Simulation summary

Task: estimate the r2SCAN ΔSCF on HSE06 geometries result for a Si atom (bonded to 3 Si at 2.28 to 2.33 Å; 2.7 Å from the defect's centre; 2.2 Å into the Si from the interface) at C on Si's site with added H (charge -1; 3.8 Å into the Si from the interface) in a stack of SiO2/Si(001) (remark: atoms' shifts narrowly missed their lab check; one small model of the interface; the frozen core made Si's shifts 12% too large in test molecules).
Answer: core-level Si 2p binding-energy shift (relative to the mean line inside the Si without the defect) -1.59 eV

Q: What does PBEsol ΔSCF on HSE06 geometries give for a Si atom (bonded to 2 O at 1.62 to 1.63 Å and 2 Ge at 2.36 Å; bonded to the added O; 0.4 Å into the Si0.75Ge0.25 from the Si0.75Ge0.25/SiO2 interface at the channel's lower face) at a Si dangling bond (backed by two Ge and one O) with added OH (charge 0; 0.4 Å into the amorphous SiO2 from the Si0.75Ge0.25/SiO2 interface at the channel's lower face) in a stack of HfO2/SiO2/Si0.75Ge0.25(001) (channel strained to Si) (remark: atoms' shifts narrowly missed their lab check; one small model of the interface; the alloy is an ordered stand-in; the frozen core made Si's shifts 12% too large in test molecules)?
A: The core-level Si 2p binding-energy shift (relative to the same atom without the defect) is 0.45 eV, the initial-state part of the Si 2p shift (relative to the same atom without the defect) is 0.30 eV and the final-state (screening) part of the Si 2p shift (relative to the same atom without the defect) is 0.15 eV.

Task: estimate the PBEsol ΔSCF on r2SCAN geometries result for Sc on Si's site next to interstitial C in 4H-SiC in P63mc (4H polytype, charge +1, on the Si site with 4 C at 1.88 to 1.89 Å and the C site with 4 Si at 1.89 Å, atom: Si with 4 C at 1.84 to 1.88 Å, 2.6 Å from the defect) (remark: such values missed their lab check; the frozen core may make Si's shifts 10 to 20% too large).
Answer: core-level Si 2p binding-energy shift (relative to the same site in the perfect crystal) 0.67 eV and core-level Si 2p binding-energy shift (relative to the mean over Si's sites in the perfect crystal) 0.69 eV

Q: What does r2SCAN ΔSCF on HSE06 geometries give for a Si atom (bonded to 3 O at 1.60 to 1.85 Å and 1 C at 1.88 Å; 2.5 Å from the defect's centre; 1.0 Å into the amorphous SiO2 from the interface) at an O vacancy (charge +2; 1.7 Å into the amorphous SiO2 from the interface) in a stack of SiO2 on 4H-SiC(11-20) (remark: atoms' shifts narrowly missed their lab check; one small model of the interface; a bond of the stack has broken; a final state kept from drawing electrons into an empty level; the frozen core made Si's shifts 12% too large in test molecules; includes this model's interface dipole)?
A: The core-level Si 2p binding-energy shift (relative to the mean line inside the 4H-SiC without the defect) is 3.80 eV.

Q: What does HSE06 ΔSCF on r2SCAN geometries give for Bi_{Hf} in hafnon (HfSiO4) (charge -1, atom: Si with 4 O at 1.61 to 1.63 Å, 3.0 Å from the defect) (remark: such values missed their lab check; the frozen core may make Si's shifts 10 to 20% too large)?
A: The core-level Si 2p binding-energy shift (relative to the perfect crystal) is -0.50 eV.